formula & system & functional & remark & Bader effective charge of copper in the ground state [e] & final-state Bader charge of Cu, including the core-hole charge [e] \\
\hline
pristine Cu(111) & surface Cu atom (bonded to H and 9 Cu; level with the adsorbate-free surface's top heavy atom; one of 3 alike) beside reacted SiH3Cl (split into ClH2Si (on Cu) and H (on Cu)), θ = 1.14 nm⁻² & r2SCAN on r2SCAN+rVV10 geometries & other products may be lower & 0.09 & 0.59 \\